Computed values

dissociation of adsorbed CCHCHCCHC to adsorbed CCHCHC and CHC on the Rh(111) surface with CO preadsorbed at a coverage of 4.0 nm⁻², A = 1.01 nm² by harmonic transition-state theory on optB88-vdW//rev-vdW-DF2 (remark: the same calculation in rev-vdW-DF2 missed its lab check on clean surfaces' barriers) => decadic logarithm of the forward rate coefficient in s⁻¹ at 200 °C -0.7, decadic logarithm of the forward rate coefficient in s⁻¹ at 300 °C 1.9, decadic logarithm of the forward rate coefficient in s⁻¹ at 400 °C 3.7, log10 of the reverse reaction rate per site in s⁻¹ at unit coverages and 300 °C 3.4
reaction Ru(C2H5)Cp(CO)2* → Ru(cyclo[CCHCHCHCH])(C2H5)(CO)2* + H* on Ru(10-15) precovered with 8.9 O per nm², A = 1.69 nm² by harmonic transition-state theory on r2SCAN+rVV10//rev-vdW-DF2 (remark: the same calculation in rev-vdW-DF2 missed its lab check on clean surfaces' barriers; the layer rearranges into a higher form than its reference, and a lower one may exist; the layer has a lower arrangement that the search missed; the search may have missed a lower arrangement of the layer; may be too fast, as any rise to the separated fragments isn't counted) => decadic logarithm of the forward rate coefficient in s⁻¹ at 200 °C 7.5, decadic logarithm of the forward rate coefficient in s⁻¹ at 300 °C 8.6, decadic logarithm of the forward rate coefficient in s⁻¹ at 400 °C 9.3
H loss from adsorbed N2H4 to give NH2NH* and H* on Ir(211) after preadsorption of 1.6 C5H5 per nm², A = 1.82 nm² by harmonic transition-state theory on r2SCAN+rVV10//rev-vdW-DF2 (remark: the same calculation in rev-vdW-DF2 missed its lab check on clean surfaces' barriers) => decadic logarithm of the forward rate coefficient in s⁻¹ at 200 °C 8.1, decadic logarithm of the forward rate coefficient in s⁻¹ at 300 °C 8.9, decadic logarithm of the forward rate coefficient in s⁻¹ at 400 °C 9.5, log10 of the reverse reaction rate per site in s⁻¹ at unit coverages and 300 °C 0.5
reaction MoCp2Cl2* → MoCp2Cl* + Cl* on Mo(110) precovered with 24.0 B per nm², A = 1.75 nm² by harmonic transition-state theory on r2SCAN+rVV10//rev-vdW-DF2 (remark: the same calculation in rev-vdW-DF2 missed its lab check on clean surfaces' barriers; the search may have missed a lower arrangement of the layer; may be too fast, as any rise to the separated fragments isn't counted) => decadic logarithm of the forward rate coefficient in s⁻¹ at 200 °C 9.4, decadic logarithm of the forward rate coefficient in s⁻¹ at 300 °C 10.1, decadic logarithm of the forward rate coefficient in s⁻¹ at 400 °C 10.6, base-10 logarithm of the reactive sticking coefficient at 300 °C 0.0